{"compound": "GeSb₂Te₄", "space_group": "Pbam", "system": "two-dimensional crystal, 1L", "method": "rev-vdW-DF2", "EA [eV]": 4.0}
{"compound": "NiAs-type MgSe", "system": "(112̄0) surface plane, film thickness 11.5 Å", "method": "HSE06", "EA [eV]": 3.3}
{"compound": "α-ZrNCl", "space_group": "Pmmn", "system": "sheet, 2 layers", "method": "LDA", "EA [eV]": 5.0}
{"compound": "BaSrZn2Sn2", "space_group": "P-3m1", "system": "(11-20) surface, 4.6 Å film", "method": "optB88-vdW", "EA [eV]": 3.0}
{"compound": "beta-TeO₃", "system": "(101̄0) surface plane, film thickness 7.2 Å", "method": "r2SCAN+D4", "EA [eV]": 7.2}
{"compound": "monoclinic ZrO₂", "system": "(110) surface plane, film thickness 3.6 Å", "experiment": "ZrO2 (phase not stated): electron affinity = 2.5 eV", "method": "optB88-vdW", "EA [eV]": 2.8}
{"compound": "Cu₂SiSeTe₂", "space_group": "Cmc2₁", "system": "(010) surface plane, film thickness 10.5 Å", "method": "WC", "EA [eV]": 4.5}
{"compound": "K₂NiF₆", "space_group": "Fm3̄m", "system": "(111) surface plane, film thickness 14.0 Å", "method": "LDA", "EA [eV]": 6.0}
{"compound": "Sr4O3F2", "space_group": "C2/m", "system": "(001) surface, 15.3 Å film", "method": "r²SCAN", "EA [eV]": 0.9}
{"compound": "In6P5As", "space_group": "C2", "system": "(100) surface, 18.8 Å film", "method": "r2SCAN+D3(BJ)-ATM", "EA [eV]": 4.1}
{"compound": "ScCuOS", "space_group": "R3̄m", "system": "(112̄0) surface plane, film thickness 5.4 Å", "method": "HSE06", "EA [eV]": 3.0}
{"compound": "Gd₂Te₃", "space_group": "Pnma", "system": "(100) surface plane, film thickness 11.9 Å", "method": "HSE06", "EA [eV]": 5.2}
{"compound": "SnGeTe₂", "space_group": "Cm", "system": "(010) surface plane, film thickness 8.6 Å", "method": "GGA-PBEsol", "EA [eV]": 4.1}
{"compound": "orthorhombic TlO₄Cl", "space_group": "Pnma", "system": "(001) surface plane, film thickness 11.2 Å", "method": "GGA-PBEsol", "EA [eV]": 2.6}
{"compound": "Ce2N2Se", "space_group": "P-3m1", "system": "(10-11) surface, 15.1 Å film", "method": "HSE06", "EA [eV]": 1.3}
{"compound": "Ga₃TeSeS", "system": "aluminum-for-gallium substitution (next to 1 Ga, 1 S and 2 Te) in a sheet, 16.7% Al doping", "method": "HSE06", "remark": "doubtful", "EA [eV]": 3.5}